H-transfer step from adsorbed CH₃C(C)CH to the Ru(101̄5) surface, CH₃C(C)CH* → CH₂C(C)CH* + H* by r2SCAN+rVV10//rev-vdW-DF2 (remark: the same calculation in rev-vdW-DF2 missed its lab check) → forward activation barrier from the adsorbed reactant 0.78 eV
Mo(CH₃)Br₃(a) → MoBr₃(a) + CH₃(a) on the molybdenum (110) surface by optB88-vdW//rev-vdW-DF2 (remark: the same calculation in rev-vdW-DF2 missed its lab check; the path may rise further; only an estimate, as no saddle converged; a reactant or product has no intact minimum; further bonds break past the saddle) → forward activation barrier from the adsorbed reactant 0.06 eV
dissociation of adsorbed CH₂CCHCCH into adsorbed CH₂CCHC and CH on Ni/Si-terminated NiSi(010) (lattice parameters b < a < c) by RPBE//rev-vdW-DF2 → forward activation barrier from the adsorbed reactant 1.62 eV, transition-state energy referenced to the vapor-phase reactant -1.45 eV
BH₂OC(CH₃)(CHC(CH₃)(O))* → BH₂* + acac* on Rh(111), acac: acetylacetonate by r2SCAN+rVV10//rev-vdW-DF2 (remark: the same calculation in rev-vdW-DF2 missed its lab check; the slab's lower magnetic state isn't used) → forward activation barrier from the adsorbed reactant 0.59 eV, transition-state energy referenced to the vapor-phase reactant -1.86 eV
CH₂CCCHCH₂CHC(a) → CCHCH₂CHC(a) + CH₂C(a) on the iridium (111) surface by r2SCAN+rVV10//rev-vdW-DF2 (remark: the same calculation in rev-vdW-DF2 missed its lab check) → forward activation barrier from the adsorbed reactant 0.79 eV
MoI₂(ads) → MoI(ads) + I(ads) on Si-terminated tetragonal MoSi₂(112) by RPBE//rev-vdW-DF2 → forward activation barrier from the adsorbed reactant 0.32 eV